First-principles data

[r²SCAN+rVV10] K7Ti8Te16 [R-3m] (remark: the magnetic order is undecided): magnetic moment = 0.23 μ_B/atom
[DFT (r2SCAN)] SrCO3 [P-62c]: magnetic moment = 0.00 μ_B/atom